Computed values

At the r²SCAN level, AuCo7 (space group Fm-3m, cubic) (at the lattice parameters of Co7Cu) shows a mean density of states in a window of roughly ±0.2 eV centred on EF of 1.031 states/eV per atom, a spin polarization near the Fermi level of -74.92 %, a G_Hill of 69.74 GPa, a modulus of elasticity (Hill average) of 193.3 GPa, a c44 of 171.5 GPa and a maximum local spin moment of 1.860 μB.

According to PBEsol, Ge5Nb3Sn (space group C2, monoclinic) (at the lattice parameters of V3SnGe5) has a mean density of states in a window of roughly ±0.2 eV centred on EF of 0.400 states/eV per atom.

According to LDA, CoMnPdV (space group Pmmm, orthorhombic) (at the lattice parameters of VMnCoNi) has a mean density of states in a window of roughly ±0.2 eV centred on EF of 0.668 states/eV per atom, an average Fermi velocity of 3.892 10⁵ m/s, a spin polarization near the Fermi level of 1.55 %, a maximum local spin moment of 1.169 μB, a MAE (positive for easy axis) of -0.017 meV per atom and a magnetocrystalline anisotropy constant K (K > 0 for an easy axis) of -0.261 MJ/m³.

According to HSE06, HfLuN4Zr2 (space group P2/m, monoclinic) has a mean density of states in a window of roughly ±0.2 eV centred on EF of 0.232 states/eV per atom.